Simulation summary

Compound  Symmetry  Method  Magnetic moment per atom [μB/atom]
YPt2In  P6_3/mmc, hexagonal  r²SCAN  0.00
Cs2Re2S5  R-3c, rhombohedral  r2SCAN+rVV10  0.00